Task: estimate the harmonic transition-state theory on optB88-vdW//rev-vdW-DF2 result for CH<sub>3</sub>CH(CH<sub>3</sub>)OH(ads) → CH<sub>3</sub>CH(CH<sub>2</sub>)OH(ads) + H(ads) on Mo(110) at an I precoverage of 5.3 nm⁻² (1.12 nm² cell) (remark: the same calculation in rev-vdW-DF2 missed its lab check on clean surfaces' barriers; the barrier may be too high, as the path starts above the reactants' lowest state; may be too fast, as any rise to the separated fragments isn't counted).
Answer: log10(k<sub>f</sub>/s⁻¹) at 200 °C 0.4, log10(k<sub>f</sub>/s⁻¹) at 300 °C 2.5, log10(k<sub>f</sub>/s⁻¹) at 400 °C 3.9 and log10 γ (reaction probability per gas-phase collision with the surface, no blocking by the layer, 300 °C) -8.0